Simulation summary

According to r²SCAN-D4//ωB97X-D3(BJ), the gas-phase ion-pair formation e⁻ + SiEt(OMe)3 → SiEt(OMe)2⁺ + OCH3⁻ + e⁻ (remark: not checked against measurements) has a thermochemical threshold E_th(0 K) of 9.48 eV.

At the HSE06 on r²SCAN geometries level, Si3Ge (P-4m2) with Sb on 12.5% of the Ge sites (1.5×10²¹ cm⁻³) (ordered alloy, periodic array of neutral dopants, at the undoped r2SCAN lattice, no spin-orbit coupling) (remark: not checked against measurements; the sampled k-points may miss some valleys) shows a height of the Fermi level above the conduction band bottom in the undoped crystal with the same free-electron density and a uniform neutralising background of 0.549 eV.

At the r²SCAN+rVV10 level, antipolar Pbca-ZrO2 with 9.38% of the host cations replaced by lead and 4.69% of the oxygen sites left vacant to compensate (0 GPa, Zr29Pb3O61 quasirandom supercell, single configuration) (remark: not checked against measurements) shows a ΔE vs. Pca2_1 of -8.7 meV per formula unit.

At the r²SCAN-D4//ωB97X-D3(BJ) level, gaseous HfO(OH)2 (name: dihydroxooxohafnium) (remark: not checked against measurements) shows a VIE of 10.07 eV, an adiabatic ionization potential of 9.03 eV, a vertical first electron affinity of 1.31 eV, an AEA of 1.43 eV and an anion vertical electron detachment energy (VEDE) of 1.53 eV.

At the r2SCAN meta-GGA level, a freestanding 0.84-nm-thick (001)-oriented thin film of NiSi (nickel monosilicide) (Pnma) (12 atomic planes, both sides ending in Si 0.59 Å above the adjacent Ni plane as cut, ordered Cl overlayer adsorbed on the upper side at 5.9 atoms nm⁻², current in the [010] direction at 300 K) (remark: not checked against measurements; for the clean film: a slightly lower magnetic state may exist) shows a ballistic conductance relative to the clean film along the same crystal direction of 0.810.

At the B2GP-PLYP-D3(BJ)//ωB97X-D3(BJ) level, the gas-phase dissociative electron attachment e⁻ + AlCl2(NSi2H6) → AlCl(NSi2H6) + Cl⁻ (remark: not checked against measurements) shows a thermochemical threshold E_th(0 K) of 1.48 eV.

According to r2SCAN meta-GGA, a freestanding [110]-oriented nanowire, 1 nm in diameter, of Al (aluminium) (Fm-3m) (14 atoms/cell) (remark: this method missed its lab check on elements' work functions) has a WF of 4.06 eV.

According to r2SCAN meta-GGA, Al interstitial in amorphous SiBCN with an H content of 8% (defect charge +1, E_F at mid-gap, mean over cells (lowest-energy site in each)) (remark: not checked against measurements; the glass is a bond-switching model; the guest binds to a flaw of the glass in some cells; the glass settled further in some cells) has an incorporation energy with respect to bulk Al of -2.28 eV and a solution energy referenced to the isolated Al atom of -5.87 eV.